Crystal & System & Method & Remark & log10 of the thermal desorption rate constant k_des in s⁻¹ at 200 °C & log10 of the thermal desorption rate constant k_des in s⁻¹ at 300 °C & log10 of the thermal desorption rate constant k_des in s⁻¹ at 400 °C \\
\hline
cyclo[C(CHCH3)CHCHCHCH]* on Mo(110) & - & detailed balance with unit sticking on r2SCAN+rVV10//rev-vdW-DF2 & the same calculation in rev-vdW-DF2 missed its lab check on binding energies & -25.3 & -17.6 & -12.3 \\
MoOI on Si-terminated Mo3Si(110) & - & detailed balance with unit sticking on optB88-vdW//rev-vdW-DF2 & the same calculation in rev-vdW-DF2 missed its lab check on binding energies & -37.6 & -27.8 & -21.0 \\
Rh(acac)(CO)2(ads) on Rh(211) & acac: acetylacetonate & detailed balance with unit sticking on optB88-vdW//rev-vdW-DF2 & the same calculation in rev-vdW-DF2 missed its lab check on binding energies; some starts fell apart, so it may be short-lived & -25.2 & -17.6 & -12.3 \\
Al(dmap)Cl2 adsorbed on Al-terminated θ-CuAl2(001) & dmap: 1-dimethylamino-2-propoxide & detailed balance with unit sticking on optB88-vdW//rev-vdW-DF2 & the same calculation in rev-vdW-DF2 missed its lab check on binding energies & -2.2 & 1.3 & 3.7 \\
IrO3 on Ir(211) & - & detailed balance with unit sticking on RPBE//rev-vdW-DF2 & the same calculation in rev-vdW-DF2 missed its lab check on binding energies & -12.9 & -7.5 & -3.8 \\
ring-closed C(CHCH3)CHCHCHCH adsorbed on the silicon-terminated (111) face of NiSi2 & - & detailed balance with unit sticking on r2SCAN+rVV10//rev-vdW-DF2 & the same calculation in rev-vdW-DF2 missed its lab check on binding energies & -6.5 & -2.1 & 1.0 \\
HF adsorbed on CsCl-type RuSi(110) with Ru/Si termination & - & detailed balance with unit sticking on r2SCAN+rVV10//rev-vdW-DF2 & the same calculation in rev-vdW-DF2 missed its lab check on binding energies & 11.5 & 11.7 & 11.9 \\
cod adsorbed on Al/Ir-terminated IrAl(110) & cod: 1,5-cyclooctadiene & detailed balance with unit sticking on optB88-vdW//rev-vdW-DF2 & the same calculation in rev-vdW-DF2 missed its lab check on binding energies & 1.8 & 4.8 & 6.9 \\
CH2CO adsorbed on Si-terminated IrSi(011) (axes b < a < c) & - & detailed balance with unit sticking on RPBE//rev-vdW-DF2 & the same calculation in rev-vdW-DF2 missed its lab check on binding energies & 6.2 & 8.3 & 9.8 \\
AlClI2 adsorbate on the Al/Co-terminated CoAl(110) facet & - & detailed balance with unit sticking on r2SCAN+rVV10//rev-vdW-DF2 & the same calculation in rev-vdW-DF2 missed its lab check on binding energies; an adsorbate has partly split; some starts fell apart, so it may be short-lived; the slab's lower magnetic state isn't used & -22.9 & -15.9 & -11.0 \\
SiO on W(110) & - & detailed balance with unit sticking on RPBE//rev-vdW-DF2 & the same calculation in rev-vdW-DF2 missed its lab check on binding energies & -12.5 & -7.5 & -4.0 \\
CH3CHCH2 adsorbed on Al-terminated γ-TiAl(110) & - & detailed balance with unit sticking on r2SCAN+rVV10//rev-vdW-DF2 & the same calculation in rev-vdW-DF2 missed its lab check on binding energies; the slab's lower magnetic state isn't used & 11.6 & 12.2 & 12.6 \\
SiI4 on δ-Ni2Si(100), Ni-terminated, in the b < a < c axis setting & - & detailed balance with unit sticking on rev-vdW-DF2 & this method missed its lab check on binding energies; some starts fell apart, so it may be short-lived & -3.4 & 0.1 & 2.5 \\
Al(C2H5)2Br adsorbate on the Al/Sc-terminated Al3Sc(111) facet & - & detailed balance with unit sticking on rev-vdW-DF2 & this method missed its lab check on binding energies; some starts fell apart, so it may be short-lived & -0.6 & 2.5 & 4.6 \\
HMe-amd adsorbed on Al-terminated RuAl(100) & HMe-amd: N,N'-dimethylacetamidine & detailed balance with unit sticking on r2SCAN+rVV10//rev-vdW-DF2 & the same calculation in rev-vdW-DF2 missed its lab check on binding energies & 0.1 & 3.5 & 5.9 \\
MoOI3 adsorbed on Si-terminated hexagonal MoSi2(10-11) & - & detailed balance with unit sticking on optB88-vdW//rev-vdW-DF2 & the same calculation in rev-vdW-DF2 missed its lab check on binding energies; the surface itself rearranges & -18.9 & -12.2 & -7.6 \\